Computed values

a-InGaZnO₄ model prepared by cooling at 3 K/ps, O atom (bonded to 2 Ga and 2 Zn; 3.15 Å from the defect) at an O vacancy (charge 0; the missing O was bonded to 2 In, 1 Ga and 1 Zn; nearest metals Ga at 1.5 Å, Zn at 1.8 Å, In at 2.0 Å, In at 2.5 Å and Zn at 3.3 Å) by r²SCAN (remark: not checked against measurements; a learned potential made the glass; with the core hole its sign may differ) => initial-state O 1s binding-energy shift (relative to its element's mean in the defect-free film) 0.40 eV, initial-state O 1s binding-energy shift (relative to the same atom without the defect) -0.02 eV